In3AlAs4 (P-43m), Re on In's site, an ordered alloy
functional: r2SCAN+rVV10
closest rhenium–arsenic distance, charge state +2: 2.42 Å
rhenium displacement from the lattice site in the +2 charge state: 0.02 Å
closest rhenium–arsenic distance, charge state +1: 2.41 Å
rhenium displacement from the lattice site in the +1 charge state: 0.02 Å
closest rhenium–arsenic distance, charge state 0: 2.41 Å
rhenium displacement from the lattice site in the 0 charge state: 0.01 Å